Simulation summary

We ran r2SCAN on RuCs$_{4}$O$_{4}$ in I4/m (remark: not the ground state; doubtful) and found that its mean electron mass is 5.46 m_e.